Calculated properties

1. antipolar Pbca phase of HfO2 with 3.12% Te substitution on the cation sublattice, fully relaxed Hf31TeO64 supercell, one special quasi-random structure: HSE06 on r2SCAN+rVV10 geometries (remark: not checked against measurements) calculated bandgap energy (counting any defect levels) 4.68 eV
2. beryllium-doped Hf0.5Zr0.5O2 in the polar Pca2_1 phase, Be on 3.12% of cation sites with compensating V_O on 1.56% of O sites, (111) thin film under +2% biaxial strain, one quasirandom Zr16Hf15BeO63 supercell: DFT-PBEsol (remark: not checked against measurements) calculated bandgap energy (counting any defect levels) 3.85 eV
3. the 180° domain wall on (100) in polar orthorhombic (Pca21) ZrO2, with the tetragonal pattern reversed and the polar layers in register, strained across the polar axis by 0% along a and -1.5% along b: r2SCAN+rVV10 (remark: not checked against measurements) calculated bandgap energy (of a single domain, on the supercell's k-mesh) 4.37 eV, calculated bandgap energy (with the walls, on the supercell's k-mesh) 4.17 eV, ΔE_v (relative to single domain) 0.13 eV, ΔE_CBM (vs. single domain) -0.06 eV
4. La-doped wurtzite Al0.75Sc0.25N with La on 16.7% of cation sites, fully relaxed Al28Sc12La8N48 supercell, one special quasi-random structure: DFT-PBEsol (remark: the same calculation in HSE06 missed its lab check) calculated bandgap energy (counting any defect levels) 2.08 eV
5. rock salt ZnO with Ca on 4.17% of the cation sites, stress-free, one quasi-random Zn46Ca2O48 cell: DFT (LDA) (remark: the same calculation in HSE06 missed its lab check) calculated bandgap energy (counting any defect levels) 1.23 eV
6. wurtzite AlN with Ca on 8.33% of the cation sites and Ta on 4.17% of the cation sites, stress-free, one quasi-random Al42Ca4Ta2N48 cell: DFT (LDA) (remark: the same calculation in HSE06 missed its lab check) calculated bandgap energy (counting any defect levels) 2.44 eV
7. La-doped wurtzite AlN with La on 16.7% of cation sites, fully relaxed, one Al40La8N48 SQS, uniform switching through the layered hexagonal (P6_3/mmc) structure: HSE06 on r2SCAN+rVV10 geometries calculated bandgap energy (at the transition state) 2.87 eV
8. zirconium-alloyed rutile TiO2 containing 1 Zr in place of Ti per 8 formula units, (110) film at -2% biaxial strain, space group Imm2: HSE06 on r2SCAN+rVV10 geometries (remark: not checked against measurements; for one orientation of the dopants) calculated bandgap energy 3.54 eV
9. t-Hf0.5Zr0.5O2:Tm (P42/nmc) with 18.8% Tm on the cation sublattice and 4.69% charge-compensating V_O on the O sublattice, fully relaxed Hf13Zr13Tm6O61 supercell, one special quasi-random structure: DFT (LDA) (remark: not checked against measurements; nearer to cubic than to tetragonal; 4f levels left out) calculated bandgap energy (counting any defect levels) 3.87 eV
10. Ruddlesden-Popper Ca2ZrO4, (001) film at 0% biaxial strain, space group Pbca: DD-PBE0 on r2SCAN+rVV10 geometries (remark: not checked against measurements) calculated bandgap energy 6.26 eV
11. antipolar Hf0.5Zr0.5O2 (orthorhombic, Pbca, No. 61) with cation-site occupancies of 3.12% Gd and 3.12% Sc and a compensating O-site vacancy fraction of 1.56%, fully relaxed Hf15Zr15GdScO63 supercell, one special quasi-random structure: HSE06 on r2SCAN+rVV10 geometries (remark: not checked against measurements; 4f levels left out) calculated bandgap energy (counting any defect levels) 5.05 eV
12. N-substituted m-phase Hf0.5Zr0.5O2 (P21/c) with an anion-site N fraction of 6.25% and a compensating O-vacancy fraction of 3.12%, fully relaxed Hf16Zr16O58N4 supercell, one special quasi-random structure: HSE06 on r2SCAN+rVV10 geometries (remark: not checked against measurements) calculated bandgap energy (counting any defect levels) 4.45 eV